{"formula": "gaseous NbOCl2", "case": "name: dichlorooxoniobium", "xc": "binary-encounter-Bethe (BEB) theory on G0W0 levels//ωB97X-D3(BJ)", "remark": "not checked against measurements", "total electron-impact ionization cross section at 70 eV [Å²]": 12.5, "total electron-impact ionization cross section at 100 eV [Å²]": 12.2, "total electron-impact ionization cross section at 200 eV [Å²]": 9.76, "total electron-impact ionization cross section at 500 eV [Å²]": 5.75, "total electron-impact ionization cross section at 1000 eV [Å²]": 3.49}
{"formula": "gaseous GeCl2(OiPr)", "case": "name: dichloro(isopropoxo)germanium", "xc": "binary-encounter-Bethe (BEB) theory on G0W0 levels//ωB97X-D3(BJ)", "remark": "not checked against measurements", "total electron-impact ionization cross section at 70 eV [Å²]": 20.2, "total electron-impact ionization cross section at 100 eV [Å²]": 19.5, "total electron-impact ionization cross section at 200 eV [Å²]": 15.3, "total electron-impact ionization cross section at 500 eV [Å²]": 8.88, "total electron-impact ionization cross section at 1000 eV [Å²]": 5.35}
{"formula": "gaseous TiF2(NMe2)2", "case": "name: bis(dimethylamido)difluorotitanium", "xc": "binary-encounter-Bethe (BEB) theory on G0W0 levels//ωB97X-D3(BJ)", "remark": "not checked against measurements", "total electron-impact ionization cross section at 70 eV [Å²]": 22.2, "total electron-impact ionization cross section at 100 eV [Å²]": 22.2, "total electron-impact ionization cross section at 200 eV [Å²]": 18.4, "total electron-impact ionization cross section at 500 eV [Å²]": 11.2, "total electron-impact ionization cross section at 1000 eV [Å²]": 6.89}
{"formula": "gaseous GeH2I2", "case": "name: diiodogermane", "xc": "binary-encounter-Bethe (BEB) theory on G0W0 levels//ωB97X-D3(BJ)", "remark": "not checked against measurements", "total electron-impact ionization cross section at 70 eV [Å²]": 15.1, "total electron-impact ionization cross section at 100 eV [Å²]": 13.7, "total electron-impact ionization cross section at 200 eV [Å²]": 9.83, "total electron-impact ionization cross section at 500 eV [Å²]": 5.33, "total electron-impact ionization cross section at 1000 eV [Å²]": 3.12}
{"formula": "gaseous BMe2(dmae)", "case": "name: (2-dimethylaminoethoxy)dimethylborane", "xc": "binary-encounter-Bethe (BEB) theory on Hartree-Fock orbitals with an ωB97M-V threshold", "remark": "not checked against measurements", "total electron-impact ionization cross section at 70 eV [Å²]": 21.3, "total electron-impact ionization cross section at 100 eV [Å²]": 21.0, "total electron-impact ionization cross section at 200 eV [Å²]": 16.9, "total electron-impact ionization cross section at 500 eV [Å²]": 10.0, "total electron-impact ionization cross section at 1000 eV [Å²]": 6.10}
{"formula": "gaseous ReO2", "case": "name: rhenium dioxide", "xc": "binary-encounter-Bethe (BEB) theory on G0W0 levels//ωB97X-D3(BJ)", "remark": "not checked against measurements", "total electron-impact ionization cross section at 70 eV [Å²]": 8.05, "total electron-impact ionization cross section at 100 eV [Å²]": 8.09, "total electron-impact ionization cross section at 200 eV [Å²]": 6.81, "total electron-impact ionization cross section at 500 eV [Å²]": 4.20, "total electron-impact ionization cross section at 1000 eV [Å²]": 2.60}
{"formula": "gaseous GeMe3Et", "case": "name: ethyltrimethylgermane", "xc": "binary-encounter-Bethe (BEB) theory on G0W0 levels//ωB97X-D3(BJ)", "remark": "not checked against measurements", "total electron-impact ionization cross section at 70 eV [Å²]": 19.8, "total electron-impact ionization cross section at 100 eV [Å²]": 18.9, "total electron-impact ionization cross section at 200 eV [Å²]": 14.6, "total electron-impact ionization cross section at 500 eV [Å²]": 8.33, "total electron-impact ionization cross section at 1000 eV [Å²]": 5.00}
{"formula": "gaseous GaH3(PMe3)", "case": "name: trihydrido(trimethylphosphine)gallium", "xc": "binary-encounter-Bethe (BEB) theory on G0W0 levels//ωB97X-D3(BJ)", "remark": "not checked against measurements", "total electron-impact ionization cross section at 70 eV [Å²]": 17.7, "total electron-impact ionization cross section at 100 eV [Å²]": 16.9, "total electron-impact ionization cross section at 200 eV [Å²]": 13.3, "total electron-impact ionization cross section at 500 eV [Å²]": 7.87, "total electron-impact ionization cross section at 1000 eV [Å²]": 4.84}
{"formula": "gaseous HNEt2", "case": "name: diethylamine", "xc": "binary-encounter-Bethe (BEB) theory on G0W0 levels//ωB97X-D3(BJ)", "remark": "not checked against measurements", "total electron-impact ionization cross section at 70 eV [Å²]": 14.6, "total electron-impact ionization cross section at 100 eV [Å²]": 14.2, "total electron-impact ionization cross section at 200 eV [Å²]": 11.2, "total electron-impact ionization cross section at 500 eV [Å²]": 6.55, "total electron-impact ionization cross section at 1000 eV [Å²]": 3.96}
{"formula": "gaseous SiF(NMe2)3", "case": "name: tris(dimethylamino)fluorosilane", "xc": "binary-encounter-Bethe (BEB) theory on G0W0 levels//ωB97X-D3(BJ)", "remark": "not checked against measurements", "total electron-impact ionization cross section at 70 eV [Å²]": 29.3, "total electron-impact ionization cross section at 100 eV [Å²]": 28.7, "total electron-impact ionization cross section at 200 eV [Å²]": 23.0, "total electron-impact ionization cross section at 500 eV [Å²]": 13.6, "total electron-impact ionization cross section at 1000 eV [Å²]": 8.27}
{"formula": "gaseous AlBr3(PMe3)", "case": "name: tribromo(trimethylphosphine)aluminium", "xc": "binary-encounter-Bethe (BEB) theory on G0W0 levels//ωB97X-D3(BJ)", "remark": "not checked against measurements", "total electron-impact ionization cross section at 70 eV [Å²]": 28.9, "total electron-impact ionization cross section at 100 eV [Å²]": 27.0, "total electron-impact ionization cross section at 200 eV [Å²]": 20.3, "total electron-impact ionization cross section at 500 eV [Å²]": 11.4, "total electron-impact ionization cross section at 1000 eV [Å²]": 6.77}
{"formula": "gaseous P(SiH3)2", "case": "name: bis(silyl)phosphorus", "xc": "binary-encounter-Bethe (BEB) theory on G0W0 levels//ωB97X-D3(BJ)", "remark": "not checked against measurements", "total electron-impact ionization cross section at 70 eV [Å²]": 13.3, "total electron-impact ionization cross section at 100 eV [Å²]": 12.1, "total electron-impact ionization cross section at 200 eV [Å²]": 8.82, "total electron-impact ionization cross section at 500 eV [Å²]": 4.82, "total electron-impact ionization cross section at 1000 eV [Å²]": 2.84}
{"formula": "gaseous InH3(OMe2)", "case": "name: (dimethyl ether)trihydridoindium", "xc": "binary-encounter-Bethe (BEB) theory on G0W0 levels//ωB97X-D3(BJ)", "remark": "not checked against measurements", "total electron-impact ionization cross section at 70 eV [Å²]": 13.5, "total electron-impact ionization cross section at 100 eV [Å²]": 13.2, "total electron-impact ionization cross section at 200 eV [Å²]": 10.7, "total electron-impact ionization cross section at 500 eV [Å²]": 6.51, "total electron-impact ionization cross section at 1000 eV [Å²]": 4.01}